Calculated properties

Formula & Symmetry & Case & Method & Remark & Result \\
\hline
wurtzite GaN & - & $\mathrm{Os_{Ga}}$ center, in its lowest form at each charge & HSE06 & not checked against measurements & ΔV$_{rel}$ (q = +2, E$_{F}$ = E$_{V}$) 5.1 Å³; relaxation volume ΔV$_{rel}$ of the +2 charge state, Fermi energy at the conduction band edge 17.3 Å³; sensitivity of the defect formation energy to biaxial tensile strain in the (001) plane, charge state +2, electron chemical potential at the VBM -171 meV/%; strain sensitivity of the defect formation energy under [100] uniaxial tensile stress, signed minimum over orientations (q = +2, Fermi level at VBM) -63 meV/%; formation energy change per unit tensile strain under [100] uniaxial stress, highest value over orientations, q = +2, E$_{F}$ at the valence band maximum -55 meV/% \\
zero-bias MIM junction of FE HfO$_{2}$(001) (Pca2_1) with Mo(110) on both sides & - & 8 cation planes thick, bcc Mo strained to fit the film, abrupt single-domain model, polarization counted from cubic fluorite, with 1/2 O removed and 1/2 N added for each outermost cation at its top interface & PBEsol on r²SCAN+rVV10 geometries & not checked against measurements & difference in average electron barrier height of the two interfaces (polarization up minus down) -0.51 eV; areal energy difference ΔE/A (polarised up minus polarised down) 0.02 J/m² \\
4H-SiC & P63mc & N on C's site next to a vacancy of C, on the hexagonal site of C and the quasi-cubic site of C, net spin 0 μB at charge +1 and 1 μB at charge 0, in a metastable form at charge 0 & HSE06 & - & donor level (0/+) above E$_{v}$ 2.21 eV; donor level (0/+) below E$_{c}$ 0.93 eV \\
gas-phase ion-pair formation e⁻ + La(NH2)(OEt)2 → La(OEt)2⁺ + NH2⁻ + e⁻ & - & - & CCSD(T)//ωB97X-D3(BJ) & not checked against measurements & thermodynamic threshold energy at 0 K 7.84 eV \\
model 2 of the a-HfO$_{2}$/a-SiO$_{2}$ interface with a nearby oxygen vacancy & - & 5.3 Å into the amorphous SiO2 from interface 1, total charge 0, reaction: Si-Si + H2O → Si-OH + H-Si & RPBE & one path at one site in one model; not checked against measurements & activation energy of the forward reaction 0.92 eV; activation energy for the reverse reaction, E$_{a}$,r 2.34 eV; reaction energy, ΔE -1.43 eV \\
bond cleavage in CH$_{3}$CH(CH$_{3}$)OH* yielding CH$_{3}$C(CH$_{3}$)OH* and H* on the (111) facet of Ir after preadsorption of 1.9 C5H4Et per nm² & - & 1.61 nm² cell & optB88-vdW//rev-vdW-DF2 & the same calculation in rev-vdW-DF2 missed its lab check on clean surfaces' barriers; it binds differently on the clean surface; the clean surface's cell may differ in width & coverage-induced shift of the transition-state energy from its clean-surface value, both relative to the gas phase 0.10 eV \\
homogeneous gas-phase protolytic reaction between BH$_{2}$Br and H$_{2}$ producing BH$_{3}$ and HBr & - & - & transition-state theory with Eckart tunneling on r²SCAN-D4//ωB97X-D3(BJ) & the same calculation in ωB97M-V missed its lab check on rates & log10 of the high-pressure-limit rate constant (cm³ molecule⁻¹ s⁻¹) at 100 °C -22.9; log10 of the high-pressure-limit rate constant (cm³ molecule⁻¹ s⁻¹) at 200 °C -20.5; log10 of the high-pressure-limit rate constant (cm³ molecule⁻¹ s⁻¹) at 300 °C -18.9; log10 of the high-pressure-limit rate constant (cm³ molecule⁻¹ s⁻¹) at 400 °C -17.9 \\
baddeleyite-type HfO$_{2}$ & - & $\mathrm{O_{i}}$–$\mathrm{Zr_{Hf}}$ center, charge -1, spin 1/2, about C1 symmetry, nucleus: O with 2 Hf at 2.04 to 2.14 Å and 1 Zr at 2.06 Å, 2.52 Å from the atom with the most spin & HSE06 & this charge is never the stable one & ¹⁷O Fermi contact term -7.73 MHz; ¹⁷O dipolar hyperfine coupling T (A∥ = a$_{iso}$ + 2T) -5.61 MHz; ¹⁷O quadrupole coupling constant 1.02 MHz; asymmetry parameter of the electric-field-gradient (EFG) tensor 0.70; integrated spin magnetization in the atom's Voronoi volume 0.030 electrons; s-orbital spin population in the atom's PAW sphere 0.001 electrons \\